We ran MACE-MPA-0 (machine-learned potential) on intermetallic CrFeGa2 (P4/mmm, No. 123) (+2.4% uniaxial strain along [110]) and found that its volume per atom is 13.7 Å3/atom. When ordered BaZr0.5Ti0.5O3 (P4mm, No. 99) (-1.5% biaxial strain in the (110) plane) is calculated with rigid-ion Morse (force field), the E(ε) − E(0) is 6.734 meV atom⁻¹ and the mean in-plane stress (negative in compression) is -5.325 GPa.